DFT results

r2SCAN predicts that Zr3Ti3Ge2Sb [P-62m] (remark: without LO-TO splitting) has a highest-frequency Γ mode without LO–TO splitting of 297 1/cm.

HSE06 predicts that Cu2CdSiS2Se2 [Fmm2] has a min. optical phonon freq. at Γ (imag. as negative) of 54.63 1/cm.

OFR2 predicts that SrMgAu2In2 intermetallic [P-3m1] has an average volume per atom of 23.7 Å³ per atom.

HSEsol gives InGa3P2Sb2 [Pm] (-3% uniaxial strain along [100]) an average volume per atom of 24.5 Å³ per atom.